First-principles data

rev-vdW-DF2 run on adsorbed C₂H₂ on Pt(111) finished: shortest adsorbate-to-substrate C–Pt bond distance = 2.00 Å, C–H bond distance in the adsorbate = 1.09 Å, C–C bond length in the adsorbate = 1.39 Å